DFT results

Ga2AlP2As (I-4m2) was studied in PBEsol, where its elastic stiffness coefficient c13 equals 58.50 GPa, its elastic stiffness coefficient c33 equals 122.5 GPa and its elastic stiffness coefficient c44 equals 60.21 GPa.
Within r2SCAN, TiNbC2 (P4/mmm) is found to have an elastic stiffness coefficient c13 of 134.3 GPa, an elastic stiffness coefficient c33 of 604.7 GPa, an elastic stiffness coefficient c44 of 191.4 GPa, an isotropic Poisson ratio (VRH) of 0.210, a polycrystalline longitudinal sound velocity of 9.500 km/s and a shear sound speed (polycrystalline) of 5.755 km/s.
Li8SnO6 (P63cm) was studied in LDA, where its elastic stiffness coefficient c13 equals 48.32 GPa, its elastic stiffness coefficient c33 equals 139.6 GPa, its elastic stiffness coefficient c44 equals 56.26 GPa, its isotropic Poisson ratio (VRH) equals 0.263, its polycrystalline longitudinal sound velocity equals 6.691 km/s and its shear sound speed (polycrystalline) equals 3.795 km/s.
MgSiO3 (R3c) was studied in PBE, where its elastic stiffness coefficient c13 equals 98.87 GPa, its elastic stiffness coefficient c33 equals 359.7 GPa, its elastic stiffness coefficient c44 equals 126.0 GPa, its isotropic Poisson ratio (VRH) equals 0.235, its polycrystalline longitudinal sound velocity equals 10.14 km/s and its shear sound speed (polycrystalline) equals 5.968 km/s. Experiment gives MgSiO3 (enstatite, Pbca) a Poisson's ratio of 0.22. Experiment gives MgSiO3 (perovskite, Pnma) a longitudinal speed of sound of 10.94 km/s (298 K) and a transverse speed of sound of 6.69 km/s (298 K).